Computed values

[HSE] Pd₄Au₃ [Immm], (110) surface, 11.4 Å thick: workfunction = 5.41 eV
[r2SCAN+rVV10] Sc₂Ge [P4/nmm], (001) surface, 22.3 Å thick: workfunction = 3.10 eV
[r2SCAN+SOC] HfTi₂Al₂ [P4/mbm], (100) surface, 7.4 Å thick: workfunction = 3.93 eV
[r²SCAN] Hf₂PdSi₂ [Immm], (100) surface, 7.6 Å thick: workfunction = 4.01 eV
[GGA-PBEsol] ZrTa₂WC₄ [R3m], (112̄0) surface, 4.7 Å thick: workfunction = 4.11 eV
[r²SCAN] ZrCo₆Si₆ [P6/mmm], (101̄1) surface, 3.7 Å thick: workfunction = 4.95 eV
[GGA-PBEsol] Ba₂Y₂Bi₂S [I4/mmm], (100) surface, 10.3 Å thick: workfunction = 2.57 eV
[r²SCAN] Ru₄IrNiAl₄ [P4mm], (110) surface, 8.3 Å thick: workfunction = 4.91 eV
[r²SCAN] Zr₄RuAlC₂ [P6̄m2], (112̄0) surface, 8.1 Å thick: workfunction = 3.09 eV
[GGA-PBEsol] CuGeP₂ [I4̄2d], (110) surface, 7.5 Å thick: workfunction = 5.02 eV
[r²SCAN] Y₂ZrZn₃ [P3̄m1], (101̄0) surface, 16.8 Å thick: workfunction = 3.11 eV
[GGA-PBEsol] Ni₂AuSn₄ [R3̄m], (101̄1) surface, 10.9 Å thick: workfunction = 4.39 eV
[GGA-PBEsol] Ru₃PtAl₄ [R3̄m], (112̄0) surface, 8.4 Å thick: workfunction = 4.84 eV
[GGA-PBEsol] TaAlB [Cmcm], (100) surface, 9.9 Å thick: workfunction = 4.50 eV
[WC] CaCu₂Si [P6₃/mmc], (101̄0) surface, 10.5 Å thick: workfunction = 3.07 eV
[LDA] Pt₂Ag₅, (100) film, parent-cubic {310} orientation, thickness of about 9 Å, with replacement of the outermost silver by gold: workfunction = 5.56 eV
[HSE] YbRu₂Ge₂ [I4/mmm], (100) surface, 10.5 Å thick: workfunction = 4.34 eV
[r²SCAN] LaCuRhGe₂ [I4̄m2], (100) surface, 6.3 Å thick: workfunction = 3.71 eV
[r2SCAN+SOC] Mg₃La₄Ge [P4/mmm], (110) surface, 11.1 Å thick: workfunction = 3.17 eV
[HSE] MgTiZn₂, (110) film, roughly 9 Å in thickness, outermost Mg sites occupied by Al: workfunction = 4.47 eV
[HSE] Pt₂AgGa₂ [P4/mbm], (101) surface, 10.5 Å thick: workfunction = 4.50 eV
[LDA] Sr₂Pd₂Bi₃, (100) film, roughly 11 angstroms thick, using the ordered phase's crystallographic axes, outermost bismuth atoms replaced by arsenic: workfunction = 2.86 eV
[r²SCAN] Ir₂Ni, (001) film, parent-cubic {110} orientation, thickness of about 12 Å, with replacement of the outermost iridium by rhodium: workfunction = 4.18 eV
[HSE] Co₃Zn [R3̄m], (101̄0) surface, 6.5 Å thick: workfunction = 4.28 eV
[r2SCAN+rVV10] V₂CoPd [P4/mmm], (110) surface, 5.5 Å thick: workfunction = 4.53 eV
[HSE] NiCu₄ [I4/m], (110) surface, 4.0 Å thick: workfunction = 4.35 eV
[r2SCAN+rVV10] Ru₅Rh [C2/m], (001) surface, 8.5 Å thick: workfunction = 5.13 eV
[r²SCAN] NbMo [Fd3̄m], (001) surface, 12.8 Å thick: workfunction = 3.63 eV
[optB88-vdW] Sc₂Pd₂Ga [Immm], (100) surface, 8.5 Å thick: workfunction = 4.21 eV
[HSE] PdNi₃B₂ [Fmm2], (110) surface, 5.6 Å thick: workfunction = 4.92 eV
[HSE] GeO (germanium monoxide), arsenic substitutional on oxygen in a sheet, 25% As substitution (remark: doubtful): workfunction = 4.26 eV
[BEEF-vdW] EuHg [Pm3̄m], (110) surface, 10.7 Å thick: workfunction = 3.18 eV